Computed values

[transition-state theory on r2SCAN+rVV10] amorphous Si3N4 with 4.3 NH2 and 4.3 NH per nm², etch step (*N)2(*NH)Si(NH2) + H2O(g) → (*N)(*NH)Si(NH2)(OH) + *NH (H2O breaking the Si-N back bond (to *N)), at the Si that starts bonded to N at 1.71, N at 1.71, N at 1.81 and N at 1.85 Å, whose 1.85 Å bond breaks, 1.16 nm² cell (remark: this method missed its lab check on barriers; a higher saddle may lie on the way; its edge-sharing tetrahedra may be unusually reactive; one patch of a glass that a learned potential made; one site of one small amorphous model; the surface is metastable, as it has a lower form): log10 of the rate of crossing the barrier in s⁻¹ (from the gas at 1 Torr, per free site, 250 °C) = -6.4, log10 of the rate of crossing the barrier in s⁻¹ (from the gas at 1 Torr, per free site, 600 °C) = -3.3, log10 of the rate constant of crossing the barrier in s⁻¹ (from the adsorbed state, 25 °C) = -12.5, log10 of the rate constant of crossing the barrier in s⁻¹ (from the adsorbed state, 250 °C) = -2.1, log10 of the rate constant of crossing the barrier in s⁻¹ (from the adsorbed state, 600 °C) = 3.4
[a mean-field microkinetic model on optB88-vdW//rev-vdW-DF2 (worse than guessing on published processes)] thermal ALD of Mo on Mo(110) using bis(ethylbenzene)molybdenum followed by (CH₃)₃CNH₂, doses: 10 Pa for 2 s then 100 Pa for 10 s, with 5 s purges, PhEt: ethylbenzene (remark: this model missed its lab check; the model has no sink for the precursor's carbon, so any that stays limits growth; no growth of Mo, with solid MoC favoured; that may be false, as this functional puts deposition too far uphill): net Mo growth per cycle (100 °C) = 0.00 atoms/nm²
[ωB97X-D3(BJ)] gaseous BFBr2⁻, doublet, anion of: dibromofluoroborane: zero-point energy = 0.176 eV
[rev-vdW-DF2//r2SCAN+rVV10] Ge(100)-(2×1) with two H per dimer, one on each dimer atom, GeH4 adsorbed, simulation cell cross-section 1.28 nm² (remark: not checked against measurements): molecular adsorption energy (negative if bound) = -0.19 eV
[rev-vdW-DF2] Ni–Cl bond scission of NiCl* to Ni* + Cl* over Ni(111) (remark: this method missed its lab check): activation barrier from the adsorbed reactant = 0.23 eV
[r2SCAN] rhodium (#225), sheared along [112̄] on (111), cell otherwise free to relax: strain energy (at 1.4% shear strain) = 1.2 meV/atom, strain energy (at 3.5% shear strain) = 7.3 meV/atom, strain energy (at 7% shear strain) = 27.8 meV/atom, strain energy (at 10.5% shear strain) = 58.4 meV/atom, strain energy (at 12.2% shear strain) = 76.1 meV/atom, strain energy (at 14% shear strain) = 94.5 meV/atom
[rev-vdW-DF2] dissociation of adsorbed AlCl2I into adsorbed AlCl2 and an adsorbed I atom on Al-terminated γ-TiAl(110) (remark: this method puts whole depositions too far uphill): reaction energy (each species adsorbed separately) = 0.04 eV
[harmonic transition-state theory on optB88-vdW//rev-vdW-DF2] the reaction Ru(PF2)* → Ru* + PF2* on Ru(0001) (remark: the same calculation in rev-vdW-DF2 missed its lab check on barriers; the saddle has no imaginary mode on a rigid slab): log10 of the forward rate constant in s⁻¹ (200 °C) = 7.9, log10 of the forward rate constant in s⁻¹ (300 °C) = 8.7, log10 of the forward rate constant in s⁻¹ (400 °C) = 9.2, log10 of the backward rate constant in s⁻¹ (300 °C, per site at unit coverages) = 7.7
[r2SCAN] wurtzite ZnO (P63mc), Mg on Zn's site next to Si on Zn's site, charge +2, atom: Si with 4 O at 1.66 to 1.67 Å, part of the defect: Bader charge of Si (ground state) = 3.19 e
[r2SCAN] hafnium nitride (#225), vacancy-assisted silver migration, substituting for Hf, as a complex with a vacant Hf site (remark: this method missed its lab check): activation energy of diffusion at a fixed vacancy concentration = 3.66 eV
[ωB97M-V//ωB97X-D3(BJ)] gas-phase dissociation SnMe(OH)2 → SnMe(OH) + OH (remark: not checked against measurements): bond dissociation energy at 0 K = 2.41 eV
[PBEsol ΔSCF on r2SCAN+rVV10 geometries] monoclinic HfO₂(1̄11) hydroxylated to 2.3 bridged and 2.3 terminal OH groups/nm², surface Hf atom (bonded to 6 O, and to N of the adsorbate; 1.5 Å below the adsorbate-free surface's top heavy atom) beside intact adsorbed NEt3, adsorption density 0.76 nm⁻² (remark: its lab check passed, but had no case like this; its calibration, in a metal, may not carry over; less sure for a transition metal in a compound): core-level Hf 4f7/2 binding energy (from the vacuum level of the adsorbate-free surface, calibrated to one measured line) = 21.18 eV
[PBEsol ΔSCF on r2SCAN+rVV10 geometries] α-cristobalite SiO₂(101) slab with single (Q3) silanols at a coverage of 4.9 nm⁻², C atom (in C3H7ClSi; bonded to 2 H, C and Si) of the adsorbed product of the step O-Si(nPr)Cl2* + H → O-Si(nPr)Cl* + HCl (earlier: Si(nPr)Cl3 binds at O-H and loses Cl as HCl), adsorption density 0.61 nm⁻² (remark: its lab check passed, but had no case like this; the product may have lower forms): core-level C 1s binding energy (from the vacuum level of the adsorbate-free surface, calibrated to one measured line) = 290.03 eV
[r2SCAN+rVV10] Mo_2 cluster on hydroxylated α-Al₂O₃(0001) with 15.3 bridging OH groups per nm², energetically preferred 3D or upright adsorption geometry: shortest Mo-Mo distance within the cluster = 2.02 Å, shortest distance to a surface O atom = 2.36 Å, net Bader charge on the cluster = 0.07 e, net Hirshfeld spin moment on the cluster = 0.1 μB, adhesion energy against the free cluster frozen in this shape (positive if bound) = 1.39 eV
[rev-vdW-DF2 with HSE06 band edges] In3AlAs4 (P-43m), Ga on In's site, an ordered alloy, with the pure elements as reservoirs (remark: not checked against measurements): formation energy with Fermi level in mid gap = -0.31 eV, most stable charge with Fermi level in mid gap = 0.00 e
[LDA] wz-AlN:Zn,Hf with 8.33% Zn and 8.33% Hf as percentages of all cation sites, (0001) thin film under +1% biaxial strain, one quasirandom Al₄₀Zn₄Hf₄N₄₈ supercell (remark: not checked against measurements): longitudinal sound speed along c at open circuit = 8.63 km/s
[RPBE] diffusion of the pair of substitutional Cl and a vacancy on Ni sites along the Σ3 (111)[1-10] symmetric tilt grain boundary in CsCl-type NiAl (remark: not checked against measurements; a lower path may exist): migration barrier (along [1-10]) = 2.43 eV, migration barrier (along [11-2]) = 2.43 eV, migration barrier in the easiest direction minus the bulk's = -0.15 eV, migration barrier in the easiest direction minus the bulk's, plus the segregation energy = -2.27 eV
[rev-vdW-DF2 on r2SCAN+rVV10 geometries] isolated Cu atom on free-standing monolayer 1H-MoS₂ with one ring bounded by three vacant S columns (remark: not checked against measurements; leaving the opening costs more): barrier to pass through the sheet from where it lands = 1.31 eV
[r2SCAN+rVV10] one Zn atom on free-standing monolayer 1H-MoS2 with two neighbouring empty S columns, where it lands: Bader charge of Zn = 0.32 e, Hirshfeld moment of Zn = 0.00 μB, net spin moment = 0 μB, shortest Zn-S distance = 2.44 Å, shortest Zn-Mo distance = 2.58 Å
[PBEsol] ditantalum silicide (#140), randomly distributed Si vacancies, defect-to-lattice-site ratio 6.2:100, corresponding to 19% of the silicon positions: density of states at the Fermi level = 0.68 states/(eV atom)
[rev-vdW-DF2] H₂ on the Si-terminated C49-TiSi₂(021) surface (a < c < b) (remark: this method missed its lab check): adsorption energy (negative if bound) = -0.05 eV
[DD-RSH-CAM] tantalum(V) nitride (#63), nitrogen-site carbon, Wyckoff position 4c, coordinated by 4 Ta at an average distance of 2.14 Å (remark: a lower state may be missing; a further charge may be stable; this method missed its lab check): highest stable charge = 5 e, lowest stable charge = -1 e
[LC-ωPBE] SiO₂/Si(001) (model 4), Si dangling bond (backed by three Si, a centre of the Pb family) near the interface, 1.3 Å into the Si from interface 1, total charge 0, reaction: Si• + H2 → Si-H + H (remark: one path at one site in one model; the released atom ends up bonded, not free; the same calculation in HSE06 missed its lab check): energy of the initial state relative to the neutral dangling bond alone and H2 in the gas = 0.43 eV, energy of the transition state relative to the neutral dangling bond alone and H2 in the gas = 1.31 eV, energy of the final state relative to the neutral dangling bond alone and H2 in the gas = 0.72 eV, reaction energy from separated reactants to separated products = 1.00 eV
[RPBE//r2SCAN+rVV10] clean AlN(101̄0) surface, neutral Mg atom on Al's site, periodic surface cell, 1.23 nm² (remark: r2SCAN+rVV10 missed its lab check; a carrier lies partly on the slab's underside; may include the trapping of the dopant's carrier): segregation energy from the sixth atomic layer to the top atomic layer (negative if favourable) = -1.47 eV, segregation energy from the sixth atomic layer to the second atomic layer (negative if favourable) = 0.09 eV, segregation energy from the sixth atomic layer to the third atomic layer (negative if favourable) = -0.31 eV, segregation energy from the sixth atomic layer to the fourth atomic layer (negative if favourable) = -0.13 eV
[ωB97M-V//ωB97X-D3(BJ)] gaseous W(SiMe3)F5, name: pentafluoro(trimethylsilyl)tungsten (remark: not checked against measurements): vertical ionization energy = 9.77 eV, adiabatic ionization energy (the cation is rearranged) = 6.68 eV, vertical electron affinity = 2.04 eV, adiabatic electron affinity = 2.73 eV, anion vertical detachment energy = 3.48 eV
[ωB97M-V//r2SCAN+rVV10] Si₀.₅Ge₀.₅(100)-(2×1) surface, each dimer atom capped by one H, etch step (*Ge)2(*SiH)Ge(OH) + H2O(g) → (*Ge)2Ge(OH)2 + *SiH2 (H2O breaking the Ge-Si dimer bond), 1.22 nm^2 surface supercell (remark: r2SCAN+rVV10 missed its lab check on barriers; one random arrangement of the alloy): activation barrier (from the adsorbed state) = 1.55 eV, transition-state energy (relative to the separated reactants) = 1.03 eV, reverse barrier = 1.52 eV
[a collision-limit estimate on ωB97M-V//PBE0-D3(BJ) with Lindemann falloff] the gas-phase reaction CH2CCO → CH2C + CO (remark: not checked against measurements): log10 of an upper bound on the rate constant in s⁻¹ (300 °C, in 100 Pa of N2) = -1.8
[HSE06-D3(BJ)//r2SCAN+rVV10 with a ωB97M-V cluster correction] otherwise H-covered 4H-SiC(0001) with bilayer steps, reaction H2(g) + Cl* → H* + HCl(g) (exchange with a surface group; the two bonds swap partners) at a surface C atom at a step's edge, a neighbouring C bears H, 2.62 nm² cell (remark: not checked against measurements; other bonds change too): reaction energy (from the separated reactants to the separated products) = -1.19 eV, reaction energy (from the separated reactants to the adsorbed products, before desorption) = -1.39 eV, desorption energy of the gaseous product = 0.21 eV
[PBEsol on r2SCAN geometries] divanadium nitride (#162), Al impurity, chemical potentials bounded by the elemental phases or spontaneous vacancy formation, competing compounds not considered (remark: not checked against measurements): equilibrium activation energy of diffusion as an interstitial, from its most stable site (V-rich) = 5.51 eV, equilibrium activation energy of diffusion as an interstitial, from its most stable site (N-rich) = 7.20 eV
[B2GP-PLYP-D3(BJ)//ωB97X-D3(BJ)] electron ionization of gaseous PO₂(OH) with neutral loss of PO₂ to leave OH⁺ and 2 free electrons (remark: not checked against measurements): thermochemical threshold energy at 0 K = 17.37 eV
[TASK on r2SCAN geometries] 3C-SiC (F-43m) with Sb on 0.926% of the C sites (4.5×10²⁰ cm⁻³), periodic array of neutral dopants, at the undoped r2SCAN lattice, no spin-orbit coupling (remark: the same calculation in HSE06 missed its lab check): computed change in the band gap on doping (between the host-like band edges) = -0.232 eV
[r2SCAN] charge-compensated Al-doped HfO₂, space group Pbcn (No. 60), 12.5% cation-site doping, 3.12% of O sites vacant, no applied stress, one SQS realization with cell contents Hf₂₈Al₄O₆₂ (remark: not checked against measurements): shortest edge of the pseudocubic cell = 4.875 Å, middle edge of the pseudocubic cell = 5.181 Å, longest edge of the pseudocubic cell = 5.652 Å